First-principles data

TS for the abstraction AlH(CH3)2 + CH3 → AlH(CH2)(CH3) + CH4 in the gas phase, reaction path with spin multiplicity 2 / ωB97X-D3(BJ) / magnitude of ν_imag 1658 cm-1 / Σq_Hirshfeld (atoms of reactant 1) 0.00 e / fragment spin population of reactant 1 0.46
transition state of the gas-phase insertion NbH3Cp2 + SiH2 → NbH2(SiH3)Cp2, singlet PES / ωB97X-D3(BJ) / magnitude of ν_imag 247 cm-1 / Σq_Hirshfeld (atoms of reactant 1) 0.36 e
TS(RhCl(CO)2 + Si2Cl6 → Rh(SiCl3)(CO)2 + SiCl4, gas-phase silylation), S = 0 pathway, step 2 of 2 / ωB97X-D3(BJ) / magnitude of ν_imag 67 cm-1 / length of the extra rhodium-silicon bond connecting the two reaction partners 2.67 Å / Rh-Si MBO (additional reactant–reactant bond) 0.37 / Σq_Hirshfeld (atoms of reactant 1) 0.16 e
transition state of the gas-phase abstraction Pt(MeCp)(CH3)3 + CH3 → Pt(cyclo[C(CH2)CHCHCHCH])(CH3)3 + CH4, reaction path with spin multiplicity 2 / ωB97X-D3(BJ) / magnitude of ν_imag 1732 cm-1 / Σq_Hirshfeld (atoms of reactant 1) 0.01 e / fragment spin population of reactant 1 0.46
transition state of the gas-phase protolysis Pt(MeCp)(CH3)3 + HCl → Pt(MeCp)(CH3)2Cl + CH4, S = 0 pathway, step 2 of 2 / ωB97X-D3(BJ) / magnitude of ν_imag 81 cm-1 / length of the extra platinum-hydrogen bond connecting the two reaction partners 1.96 Å / Pt-H MBO (additional reactant–reactant bond) 0.17 / Σq_Hirshfeld (atoms of reactant 1) 0.58 e
transition state for the insertion reaction SiH3N(CH3)2 + SiCl2 → CH3N(CH3)SiH2SiHCl2 in the gas phase, singlet PES / ωB97X-D3(BJ) / magnitude of ν_imag 328 cm-1 / Σq_Hirshfeld (atoms of reactant 1) 0.14 e
TS of the ligand exchange Ni(CH2CHCH2)2(g) + Zn(C2H5)2(g) → Ni(CH2CHCH2)(C2H5)(g) + Zn(CH2CHCH2)(C2H5)(g), singlet PES / ωB97X-D3(BJ) / magnitude of ν_imag 86 cm-1 / length of the extra nickel-zinc bond connecting the two reaction partners 2.34 Å / Ni-Zn MBO (additional reactant–reactant bond) 0.21 / length of the extra carbon-zinc bond connecting the two reaction partners 2.86 Å / C-Zn MBO (additional reactant–reactant bond) 0.12 / Σq_Hirshfeld (atoms of reactant 1) 0.01 e
TS(RhH(CO)4 + SiH4 → Rh(SiH3)(CO)4 + H2, gas-phase silylation), singlet PES / ωB97X-D3(BJ) / magnitude of ν_imag 1274 cm-1 / Σq_Hirshfeld (atoms of reactant 1) 0.23 e
first-order saddle point on the gas-phase potential energy surface for CH3CH2SH + cyclo[OSiH2OSiH2OSiH2OSiH2] → CH3CH2SSiH2OSiH2OSiH2OSiH2OH, singlet path; second reactant: a molecular model of a siloxane ring of four Si; surface modeled: silica / ωB97X-D3(BJ) / magnitude of ν_imag 524 cm-1 / Σq_Hirshfeld (atoms of reactant 1) 0.01 e
transition state of the gas-phase reaction HN(CH3)2 + Si(CH3)(OSiH3)3 → CH4 + Si(OSiH3)3(N(CH3)2), singlet path; second reactant: a molecular model of a methyl; surface modeled: a low-k organosilicate / ωB97X-D3(BJ) / magnitude of ν_imag 1032 cm-1 / length of the extra hydrogen-silicon bond connecting the two reaction partners 2.01 Å / H-Si MBO (additional reactant–reactant bond) 0.14 / Σq_Hirshfeld (atoms of reactant 1) 0.28 e
transition state for the insertion reaction SnCl4 + SiCl2 → Sn(SiCl3)Cl3 in the gas phase, singlet PES / ωB97X-D3(BJ) / magnitude of ν_imag 69 cm-1 / Σq_Hirshfeld (atoms of reactant 1) -0.14 e
first-order saddle point on the gas-phase potential energy surface for Si(OCH3)3(CH2CH2CH3) + Si(NH2)4 → Si(NH2)(OCH3)2(CH2CH2CH3) + Si(NH2)3(OCH3), singlet path, step 1 of 2; second reactant: a molecular model of an amino group; surface modeled: silicon nitride / ωB97X-D3(BJ) / magnitude of ν_imag 128 cm-1 / Σq_Hirshfeld (atoms of reactant 1) -0.11 e
activated complex in the gas-phase protolytic reaction between Si(CH3)4 and HCOOH that yields Si(CH3)3(OCHO) and CH4, singlet PES / ωB97X-D3(BJ) / magnitude of ν_imag 1076 cm-1 / length of the extra silicon-hydrogen bond connecting the two reaction partners 2.06 Å / Si-H MBO (additional reactant–reactant bond) 0.12 / Σq_Hirshfeld (atoms of reactant 1) 0.17 e
TS of the ligand exchange MoOCl3(g) + Si2H6(g) → MoH(O)Cl2(g) + SiH3SiH2Cl(g), reaction path with spin multiplicity 2 / ωB97X-D3(BJ) / magnitude of ν_imag 230 cm-1 / length of the extra molybdenum-silicon bond connecting the two reaction partners 3.10 Å / Mo-Si MBO (additional reactant–reactant bond) 0.25 / Σq_Hirshfeld (atoms of reactant 1) -0.07 e / fragment spin population of reactant 1 0.99
activated complex in the gas-phase protolytic reaction between AlH(CH3)2 and N2H4 that yields Al(NH2NH)(CH3)2 and H2, singlet PES / ωB97X-D3(BJ) / magnitude of ν_imag 1247 cm-1 / length of the extra aluminum-hydrogen bond connecting the two reaction partners 1.80 Å / Al-H MBO (additional reactant–reactant bond) 0.23 / Σq_Hirshfeld (atoms of reactant 1) 0.01 e
activated complex in the gas-phase protolytic reaction between SiHCl3 and (CH3)3CNH2 that yields SiCl3NHC(CH3)3 and H2, singlet PES / ωB97X-D3(BJ) / magnitude of ν_imag 1505 cm-1 / length of the extra silicon-hydrogen bond connecting the two reaction partners 1.84 Å / Si-H MBO (additional reactant–reactant bond) 0.22 / Σq_Hirshfeld (atoms of reactant 1) -0.18 e
transition state of the gas-phase oxidative addition CoCp(CO) + CH3CH2I → Co(C2H5)CpI(CO), singlet PES / ωB97X-D3(BJ) (remark: spin-contaminated) / magnitude of ν_imag 674 cm-1 / Σq_Hirshfeld (atoms of reactant 1) -0.07 e / magnitude of the net spin population on the first reactant's atoms 0.23
TS for the abstraction SiH2Cl2 + CF3 → SiHCl2 + CHF3 in the gas phase, reaction path with spin multiplicity 2 / ωB97X-D3(BJ) / magnitude of ν_imag 1128 cm-1 / Σq_Hirshfeld (atoms of reactant 1) 0.02 e / fragment spin population of reactant 1 0.37
TS(ZnCl2 + SiHCl3 → Zn(SiCl3)Cl + HCl, gas-phase silylation), singlet PES / ωB97X-D3(BJ) / magnitude of ν_imag 92 cm-1 / length of the extra zinc-chlorine bond connecting the two reaction partners 2.22 Å / Zn-Cl MBO (additional reactant–reactant bond) 0.74 / Σq_Hirshfeld (atoms of reactant 1) 0.15 e
the transition state of the gas-phase oxidative addition NiCl2 + Si2H6 → Ni(SiH3)2Cl2, singlet path / ωB97X-D3(BJ) (remark: spin-contaminated) / magnitude of ν_imag 182 cm-1 / Σq_Hirshfeld (atoms of reactant 1) -0.27 e / magnitude of the net spin population on the first reactant's atoms 0.10
transition state of the gas-phase reaction Mo(MeCp)(CO)2(NO) + SiH(NH2)3 → MoH(CO)2(NO) + Si(NH2)3(cyclo[C(CH3)CHCHCHCH]), singlet path; second reactant: a molecular model of a hydride on nitride; surface modeled: silicon nitride / ωB97X-D3(BJ) (remark: another of the model's groups binds in the highest saddle, which may lie too low) / magnitude of ν_imag 173 cm-1 / length of the extra molybdenum-silicon bond connecting the two reaction partners 2.77 Å / Mo-Si MBO (additional reactant–reactant bond) 0.28 / length of the extra molybdenum-nitrogen bond connecting the two reaction partners 2.25 Å / Mo-N MBO (additional reactant–reactant bond) 0.40 / Σq_Hirshfeld (atoms of reactant 1) -0.04 e
gas-phase transition structure for the formation of Si(OSiH3)3(OSiCl2(CH2CH2CH3)) and HCl from SiCl3(CH2CH2CH3) and Si(OH)(OSiH3)3, singlet path; second reactant: a molecular model of a lone silanol; surface modeled: silica / ωB97X-D3(BJ) / magnitude of ν_imag 190 cm-1 / Σq_Hirshfeld (atoms of reactant 1) -0.12 e
first-order saddle point on the gas-phase potential energy surface for H2O + cyclo[OSiH2OSiH2] → HOSiH2OSiH2OH, singlet path; second reactant: a molecular model of a siloxane ring of two Si; surface modeled: silica / ωB97X-D3(BJ) / magnitude of ν_imag 584 cm-1 / Σq_Hirshfeld (atoms of reactant 1) 0.20 e
transition state of the gas-phase reaction Hf(CH3)2Cp2 + cyclo[NHSiH2NHSiH2] → Hf(cyclo[NSiH2NHSiH2])(CH3)Cp2 + CH4, singlet path; second reactant: a molecular model of a silazane ring of two Si; surface modeled: silicon nitride / ωB97X-D3(BJ) / magnitude of ν_imag 1186 cm-1 / length of the extra hafnium-hydrogen bond connecting the two reaction partners 2.13 Å / Hf-H MBO (additional reactant–reactant bond) 0.23 / Σq_Hirshfeld (atoms of reactant 1) 0.09 e
transition state of the gas-phase oxidative addition Ru(PhEt) + CH3OH → RuH(CH3O)(PhEt), singlet path; PhEt: ethylbenzene / ωB97X-D3(BJ) / magnitude of ν_imag 1111 cm-1 / length of the extra ruthenium-carbon bond connecting the two reaction partners 2.32 Å / Ru-C MBO (additional reactant–reactant bond) 0.26 / length of the extra ruthenium-hydrogen bond connecting the two reaction partners 1.88 Å / Ru-H MBO (additional reactant–reactant bond) 0.24 / Σq_Hirshfeld (atoms of reactant 1) 0.08 e
gas-phase oxidative-addition TS for Ir(CH2CHCH2)(CO)2 + HCl → IrH(CH2CHCH2)Cl(CO)2, singlet PES / ωB97X-D3(BJ) / magnitude of ν_imag 612 cm-1 / Σq_Hirshfeld (atoms of reactant 1) 0.15 e
transition state of the gas-phase protolysis Ru(C2H5)Cp(CO)2 + CH3CH(CH3)OH → Ru(CH3CH(CH3)O)Cp(CO)2 + C2H6, singlet PES / ωB97X-D3(BJ) / magnitude of ν_imag 997 cm-1 / length of the extra ruthenium-hydrogen bond connecting the two reaction partners 1.85 Å / Ru-H MBO (additional reactant–reactant bond) 0.17 / Σq_Hirshfeld (atoms of reactant 1) 0.20 e
transition state of the gas-phase reaction Si(CH3)3(NHSi(CH3)3) + cyclo[OSiH2OSiH2OSiH2OSiH2] → Si(CH3)3(NHSiH2OSiH2OSiH2OSiH2OSi(CH3)3), singlet path; second reactant: a molecular model of a siloxane ring of four Si; surface modeled: silica / ωB97X-D3(BJ) / magnitude of ν_imag 112 cm-1 / Σq_Hirshfeld (atoms of reactant 1) 0.17 e
gas-phase oxidative-addition TS for Co(CO)3 + HCl → CoHCl(CO)3, reaction path with spin multiplicity 2 / ωB97X-D3(BJ) / magnitude of ν_imag 412 cm-1 / Σq_Hirshfeld (atoms of reactant 1) -0.15 e / fragment spin population of reactant 1 0.99
proton-transfer transition state of the gas-phase ligand exchange TiF4 + HN(CH3)2 → Ti(N(CH3)2)F3 + HF, singlet PES / ωB97X-D3(BJ) / magnitude of ν_imag 48 cm-1 / Σq_Hirshfeld (atoms of reactant 1) -0.20 e
TS for the abstraction WCl5 + CH3 → WCl4 + CH3Cl in the gas phase, via the spin-triplet route / ωB97X-D3(BJ) / magnitude of ν_imag 416 cm-1 / length of the extra tungsten-carbon bond connecting the two reaction partners 3.97 Å / W-C MBO (additional reactant–reactant bond) 0.14 / Σq_Hirshfeld (atoms of reactant 1) -0.06 e / fragment spin population of reactant 1 1.25
the transition state of the gas-phase abstraction Ir(EtCp)(chd) + CH3 → Ir(cyclo[CH2CHCHCHCHCH])(EtCp) + CH4, doublet path; chd: 1,3-cyclohexadiene / ωB97X-D3(BJ) / magnitude of ν_imag 1630 cm-1 / Σq_Hirshfeld (atoms of reactant 1) 0.04 e / fragment spin population of reactant 1 0.47